With r2SCAN, we obtain for tetragonal BaCu4S4 [I4/m] a reflectance (450 nm) of 16 %, a reflectance (550 nm) of 13 %, a reflectance (633 nm) of 6 % and a reflectance (650 nm) of 6 %. Calculations on monoclinic Sr2Au2Zn3 [C2/m] with r2SCAN yield a reflectance (450 nm) of 61 %, a reflectance (550 nm) of 61 %, a reflectance (633 nm) of 63 % and a reflectance (650 nm) of 63 %. With r2SCAN, we obtain for triclinic Mg5Zr [P-1] a reflectance (450 nm) of 66 %, a reflectance (550 nm) of 63 %, a reflectance (633 nm) of 64 % and a reflectance (650 nm) of 64 %. With r2SCAN, we obtain for W2NiIr [Pmmm] a reflectance (450 nm) of 57 %, a reflectance (550 nm) of 61 %, a reflectance (633 nm) of 62 % and a reflectance (650 nm) of 62 %. Calculations on rhombohedral La2Mg2Al15 [R-3m] with r2SCAN yield a reflectance (450 nm) of 74 %, a reflectance (550 nm) of 78 %, a reflectance (633 nm) of 78 % and a reflectance (650 nm) of 78 %. Calculations on monoclinic Mg3Ga2Sn2 [C2/m] with r2SCAN yield a reflectance (450 nm) of 65 %, a reflectance (550 nm) of 60 %, a reflectance (633 nm) of 54 % and a reflectance (650 nm) of 53 %. With r2SCAN, we obtain for tetragonal V5Fe4Ru [P4/mmm] a reflectance (450 nm) of 54 %, a reflectance (550 nm) of 50 %, a reflectance (633 nm) of 51 % and a reflectance (650 nm) of 51 %. With r2SCAN, we obtain for B2 TiCo [Pm-3m] a reflectance (450 nm) of 54 %, a reflectance (550 nm) of 48 %, a reflectance (633 nm) of 47 % and a reflectance (650 nm) of 47 %. Calculations on orthorhombic Sc5RuGa2 [Pbam] with r2SCAN yield a reflectance (450 nm) of 46 %, a reflectance (550 nm) of 49 %, a reflectance (633 nm) of 55 % and a reflectance (650 nm) of 55 %. Calculations on tetragonal CaRh2Zn9 [I4_1/amd] with r2SCAN yield a reflectance (450 nm) of 59 %, a reflectance (550 nm) of 60 %, a reflectance (633 nm) of 63 % and a reflectance (650 nm) of 64 %. Calculations on tetragonal LaScAg2 [P4/mmm] with r2SCAN yield a reflectance (450 nm) of 51 %, a reflectance (550 nm) of 47 %, a reflectance (633 nm) of 53 % and a reflectance (650 nm) of 55 %. Calculations on tetragonal CaAg4Au4 [I4/mmm] with r2SCAN yield a reflectance (450 nm) of 62 %, a reflectance (550 nm) of 73 %, a reflectance (633 nm) of 77 % and a reflectance (650 nm) of 77 %.